First-principles data

revPBE predicts that CsH2SbO4 [P21] (-2.25% biaxial strain in the (001) plane) has a strain energy E_s of 2.011 meV/atom and a half-trace of the in-plane stress tensor (compression negative) of -0.770 GPa.
GFN1-xTB (tight binding) gives h-BN [P63/mmc] (+1% uniaxial strain along [11-20]) a strain energy E_s of 2.176 meV/atom and a uniaxial normal stress (compression negative) of 7.567 GPa.
PET-OMat-S (machine-learned potential) predicts that ordered CsPbBr2.5I0.5 [#65] (+1.6% (010) biaxial strain, out-of-plane dimension fixed) has a strain energy E_s of 3.114 meV/atom and a half-trace of the in-plane stress tensor (compression negative) of 0.662 GPa.
PET-OMat-S (machine-learned potential) predicts that HfZr2N3 [#12] (sheared by +2.25% between the [100] and [010] axes) has a strain energy E_s of 2.467 meV/atom and a shear stress τ of 2.948 GPa.
MACE-MPA-0+D3(BJ) (machine-learned potential) gives In2S3 [#141] (-1.5% (001) biaxial strain, out-of-plane dimension fixed) a strain energy E_s of 4.098 meV/atom and a half-trace of the in-plane stress tensor (compression negative) of -1.915 GPa.
PET-OMAD-S (machine-learned potential) gives WTi2 [I4/mmm] (+1.5% biaxial strain in the (001) plane, other dimensions held) a strain energy E_s of 6.808 meV/atom and a half-trace of the in-plane stress tensor (compression negative) of 4.415 GPa.
PBEsol+D3 gives ordered In0.5Ga0.5P0.5As0.5 [#8] (-1.5% biaxial strain parallel to (001)) a strain energy E_s of 3.976 meV/atom and a half-trace of the in-plane stress tensor (compression negative) of -1.802 GPa.
MACE-MPA-0 (machine-learned potential) gives ScN [#225] (-1% [111] uniaxial strain) a strain energy E_s of 1.469 meV/atom and a uniaxial normal stress (compression negative) of -4.082 GPa.
PBE predicts that B27 FeB (+2.25% uniaxial deformation along [010], cell otherwise fixed) (remark: doubtful) has a strain energy E_s of 5.290 meV/atom.
PET-OMat-S (machine-learned potential) gives ordered Ba0.5Sr0.5HfO3 [#123] (+2.4% uniaxial deformation along [110], cell otherwise fixed) a strain energy E_s of 7.009 meV/atom and a uniaxial normal stress (compression negative) of 6.571 GPa.
PBEsol gives PbSO3 [#11] (+2% [001] uniaxial strain) a strain energy E_s of 0.882 meV/atom and a uniaxial normal stress (compression negative) of 1.070 GPa.
GFN1-xTB (tight binding) predicts that ordered Sn0.5Ge0.5 [#156] (+1.2% biaxial strain parallel to (0001)) has a strain energy E_s of 2.472 meV/atom and a half-trace of the in-plane stress tensor (compression negative) of 1.013 GPa.
PBEsol gives high-temperature V3O5 [C2/c] (-3% biaxial strain in the (001) plane, other dimensions held) (remark: doubtful) a strain energy E_s of 24.03 meV/atom.
PET-OMat-S (machine-learned potential) predicts that V5B2Si [#140] (+2.4% [100] uniaxial strain) has a strain energy E_s of 8.091 meV/atom and a uniaxial normal stress (compression negative) of 9.624 GPa.
SevenNet-l3i5 (machine-learned potential) predicts that CdZrCSe [#156] (-1% [0001] uniaxial strain) has a strain energy E_s of 0.356 meV/atom and a uniaxial normal stress (compression negative) of -0.472 GPa.
MACE-MPA-0 (machine-learned potential) gives ZrCoBi [F-43m] (-0.5% uniaxial strain along [001]) a strain energy E_s of 0.343 meV/atom and a uniaxial normal stress (compression negative) of -1.106 GPa.
MACE-MPA-0 (machine-learned potential) gives orthorhombic La2Ti2O7 [#36] (sheared by +3.6% between the [010] and [100] axes) a strain energy E_s of 3.358 meV/atom and a shear stress τ of 2.317 GPa.
SevenNet-0 (machine-learned potential) gives Pb3SSe2 [#12] (+3.6% biaxial strain parallel to (001)) a strain energy E_s of 11.60 meV/atom and a half-trace of the in-plane stress tensor (compression negative) of 1.802 GPa.
PET-MAD-S 1.6 (machine-learned potential) predicts that Sc2TiSiO7 [#8] (-2.4% biaxial strain parallel to (001)) has a strain energy E_s of 10.72 meV/atom and a half-trace of the in-plane stress tensor (compression negative) of -6.012 GPa.
BKS (force field) gives SiO2 [C2/c] (+1.6% uniaxial strain along [001]) (remark: doubtful: it relaxed to a cell whose proportions differ from the given one's by over 8%) a strain energy E_s of 0.826 meV/atom and a uniaxial normal stress (compression negative) of 1.228 GPa.
PET-OMat-S (machine-learned potential) predicts that Pb4SSeTe2 [C2/m] (-0.75% uniaxial strain along [100]) has a strain energy E_s of 0.236 meV/atom and a uniaxial normal stress (compression negative) of -0.295 GPa.
PBE gives cubic SrTiO3 [Pm-3m] (+1.5% uniaxial strain along [001]) a strain energy E_s of 2.052 meV/atom and a uniaxial normal stress (compression negative) of 3.697 GPa.
CHGNet 0.3.0 (machine-learned potential) gives KNbO3 [Pm-3m] (-2% biaxial strain in the (001) plane) a strain energy E_s of 13.66 meV/atom and a half-trace of the in-plane stress tensor (compression negative) of -8.450 GPa.
MACE-MPA-0 (machine-learned potential) gives ordered GeS0.5Te0.5 [#8] (-2.25% biaxial strain parallel to (100)) a strain energy E_s of 5.203 meV/atom and a half-trace of the in-plane stress tensor (compression negative) of -1.442 GPa.
PET-MAD-S 1.6+D3(BJ) (machine-learned potential) predicts that TiSn2S4Se2 [#164] (-1.6% biaxial strain parallel to (0001)) has a strain energy E_s of 5.810 meV/atom and a half-trace of the in-plane stress tensor (compression negative) of -2.623 GPa.
PET-OMAD-S (machine-learned potential) predicts that alpha-Ta5Si3 (+0.8% biaxial strain parallel to (001)) has a strain energy E_s of 2.482 meV/atom and a half-trace of the in-plane stress tensor (compression negative) of 3.132 GPa.
MACE-MPA-0 (machine-learned potential) predicts that BaCoF4 [Cmc21] (+1% biaxial strain in the (001) plane, other dimensions held) has a strain energy E_s of 1.155 meV/atom and a half-trace of the in-plane stress tensor (compression negative) of 1.115 GPa.
MACE-MPA-0 (machine-learned potential) gives PbTiO3 [#38] (-1% biaxial strain parallel to (001)) a strain energy E_s of 2.438 meV/atom and a half-trace of the in-plane stress tensor (compression negative) of -3.020 GPa.
PBE+D3(BJ) predicts that W4SeS7 [R3m] (-0.5% biaxial strain in the (0001) plane) has a strain energy E_s of 0.809 meV/atom and a half-trace of the in-plane stress tensor (compression negative) of -1.477 GPa.
PBE gives ordered Hf0.5Zr0.5SiO4 [#119] (+1.6% (001) biaxial strain, out-of-plane dimension fixed) a strain energy E_s of 7.289 meV/atom and a half-trace of the in-plane stress tensor (compression negative) of 6.279 GPa.
MACE-MPA-0 (machine-learned potential) gives a nanosheet of NbW2S6 (+1% equibiaxial in-plane strain) a strain energy E_s of 2.739 meV/atom and an average in-plane stress σ_2D (+ tensile, − compressive) of 1.412 N/m.
PET-OMat-S (machine-learned potential) gives TiSi2C3 [#119] (+2% biaxial strain parallel to (001)) a strain energy E_s of 8.706 meV/atom and a half-trace of the in-plane stress tensor (compression negative) of 5.933 GPa.